First-principles data

compound & space group & case & method & remark & result \\
\hline
(110) surface of molybdenum with a 2×1 superstructure of oxygen in threefold hollows at half-monolayer coverage & - & surface Mo atom (bonded to O and 10 Mo, and to O and C of the adsorbate; 1.1 Å below the adsorbate-free surface's top heavy atom) beside intact adsorbed MeCHO, surface coverage 0.89 nm⁻² & PBEsol ΔSCF on r2SCAN+rVV10 geometries & - & Mo 3d5/2 BE (vs. EF, one-point calibration to experiment) 228.26 eV; ΔEB(Mo 3d5/2) relative to the substrate line 0.36 eV \\
rupture of the silicon-silicon dimer bond of Si(OH)-Si by the aqueous HF2⁻ anion in a model silicon cluster (a nine-atom cage taken from Si(100) and passivated with hydrogen) & - & explicit solvation by 3 further H2O, 1 mol dm⁻³ etchant, by an associative mechanism & ωB97M-V/SMD//B3LYP-D4 & this method missed its lab check & free energy of the pre-reaction complex with respect to the isolated reactants at 25 °C 15.4 kJ mol⁻¹; free energy of activation from the separated reactants to the first transition state at 25 °C (Si–F bond formation with 2 hydrogen transfers) 49.8 kJ mol⁻¹; relative Gibbs energy of intermediate 1 (adduct, 25 °C, separated reactants = 0) 33.9 kJ mol⁻¹; Gibbs energy change from the separated reactants to transition state 2 (Si–Si bond scission) at 25 °C 39.4 kJ mol⁻¹; G_rel of intermediate 2 after bond scission and attachment of a new group to the center (25 °C, reference: separated reactants) 29.9 kJ mol⁻¹; Gibbs free energy change at 25 °C from the isolated reactants to the third transition state (transfer of hydrogen) 42.5 kJ mol⁻¹ \\
reaction Ni(CH3CH(CH3)NC(CH3)NC(CH3)CH3)(iPr-amd)* → Ni(iPr-amd)* + CH3CH(CH3)NC(CH3)NC(CH3)CH3* on Al/Ni-terminated NiAl(110) & - & iPr-amd: N,N'-diisopropylacetamidinate & harmonic transition-state theory on rev-vdW-DF2 & this method missed its lab check on barriers & log10 of the forward rate constant in s⁻¹ at 200 °C 4.7; log10 of the forward rate constant in s⁻¹ at 300 °C 6.4; log10 of the forward rate constant in s⁻¹ at 400 °C 7.6; log10 of the reverse reaction rate per site in s⁻¹ at unit coverages and 300 °C 2.8 \\
splitting of chemisorbed CH3OH into adsorbed CH3O and a hydrogen adatom on Si-terminated MoSi2(112) with the tetragonal structure & - & - & harmonic transition-state theory on RPBE//rev-vdW-DF2 & - & log10 of the forward rate constant in s⁻¹ at 200 °C 9.0; log10 of the forward rate constant in s⁻¹ at 300 °C 9.7; log10 of the forward rate constant in s⁻¹ at 400 °C 10.1; log10 of the reverse reaction rate per site in s⁻¹ at unit coverages and 300 °C -2.9; log10 of the reactive sticking coefficient at 300 °C -5.3 \\
F-43m SiGe containing 3.7×10²⁰ cm⁻³ of Tl_Ge defects (1.56% of Ge sites) & - & ordered alloy, periodically repeated neutral dopants, lattice constants fixed at the undoped r2SCAN values, no SOC & LAK on r2SCAN geometries & the same calculation in HSE06 missed its lab check & optical effective mass of the valence-band holes 0.346 mₑ; unscreened plasma frequency 1.21 eV \\
second intermediate in the aqueous cleavage of the P-F bond of [PH(O)2-F]⁻ by acid hydrolysis with H3O⁺ & - & 3 further explicit waters, etchant at 1 mol/L, associative path; at this point: adduct & ωB97M-V/SMD//B3LYP-D4 & - & P(central)–F(leaving) Wiberg index 0.44; IAO partial charge of the central P 1.99 e; leaving-fluorine IAO charge -0.65 e \\
Ta_5 cluster adsorbed on Ir(111) & - & lowest-energy structure found, unreacted with the surface & DFT (PBEsol) & the same calculation in r2SCAN+rVV10 missed its lab check & per-atom dissociation energy of the supported cluster into isolated adatoms -0.26 eV; E/atom above the bulk metal 0.38 eV; E_bind per atom, free-atom reference (positive = stable) 8.55 eV; energy to split into supported clusters of 3 and 2 atoms 0.30 eV \\
Cu & Fm-3m, cubic & brittle cleavage on a (111) plane containing an interstitial hydrogen layer, H on the relaxed fracture surface, cleaved across a 2.06 Å interplanar gap, 36.17 H atoms/nm² in the plane (2 per primitive planar cell), neutral supercell & r2SCAN meta-GGA & - & QTAIM atomic charge q(H) -0.26 e; shortest H-Cu interatomic distance 1.684 angstrom; vertical position of H with respect to the outermost host atom (positive outward) 0.84 angstrom \\
gaseous WOF4(OMe2)⁻ & - & doublet, anion of: (dimethyl ether)tetrafluorooxotungsten & ωB97X-D3(BJ) & - & largest angle subtended at W by F and O 104 °; O–W–O interatomic angle 178 ° \\
β-Si3N4(0001) with NH2 and NH coverages of 6.0 and 6.0 nm⁻² & - & etch step (*N)2(*NH)Si(OH) + H2O(g) → (*N)2Si(OH)2···*NH2 (H2O adding across the Si-N back bond (to *NH)), in-plane cell area of 1.50 nm² & r2SCAN+rVV10 & - & E_HOMO (slab, before reaction, vs. vacuum) -4.49 eV; lowest unoccupied orbital energy of the initial slab on the absolute vacuum scale -0.58 eV; Δμ⊥ per cell (initial surface → TS, outward positive) -0.10 e Å \\
Mo8P5 & Pm, monoclinic & - & r2SCAN+rVV10//rev-vdW-DF2 & not checked against measurements & ΔfH at T = 298 K, harmonic, referenced to Mo(s) + black P -0.530 eV/atom \\
ZnGaInO4 & P2/m, monoclinic & V_Ga-V_O pair, cations ordered, O site, first shell of 2 Ga + 2 Zn with mean distance 2.03 Å, m_tot = 1 μB at q = +2 and 2 μB at q = +1, metastable (not lowest-energy) state at q = +1 & HSE06 hybrid DFT & one charge is never the lowest (negative U); one charge would lose its carrier to a band; such values missed their lab check & lattice relaxation energy in charge state +2, starting from the relaxed structure of charge state +1 1.35 eV; Huang–Rhys factor in charge state +2, starting from the geometry of charge state +1 52; effective vibrational energy ħΩ of the charge +2 state along the +2/+1 configuration coordinate 23 meV; effective vibrational energy ħΩ of the charge +1 state along the +2/+1 configuration coordinate 19 meV; emission FWHM at 0 K for hole capture in charge state +1 0.51 eV \\
polar orthorhombic (Pca21) ZrO2 with Ba on 3.12% of the cation sites and compensating vacancies on 1.56% of the O sites & - & (111) film at +3% biaxial strain, one quasi-random Zr31BaO63 cell, single domain, axis 1 the long one and 3 along the polarization as counted from fluorite & DFT-LDA & not checked against measurements & piezoelectric tensor component e33 -1.67 C/m²; piezoelectric tensor component e31 -1.90 C/m²; piezoelectric tensor component e32 -2.25 C/m²; piezoelectric tensor component e15 -0.35 C/m²; piezoelectric tensor component e24 0.78 C/m² \\
CH on the Si/Ti-terminated C54 TiSi2(131) surface (a < b < c setting) & - & - & rev-vdW-DF2 & this method missed its lab check & formation energy (reference species: CH4(g), H2(g)) 0.79 eV \\
MgAg2Zn & Fm-3m & r2SCAN structure & LAK & - & average Fermi velocity 14.5 ×10⁵ m/s \\
BSG oxide with a 4:15 B-to-Si atomic ratio (simulation cell Si30B8O72) & - & reaction B-O + HF → B-F + H-O of one molecule with one B-O bond, at a representative 1.36 Å B–O bond, attacked B coordinated by 3 O, leaving O by 1 B and 1 Si, B–O–Si angle 145° & r2SCAN+rVV10 & not checked against measurements; the glass is a bond-switching model & relative energy ΔE of the reactant complex (free gas + empty glass = 0) -0.48 eV \\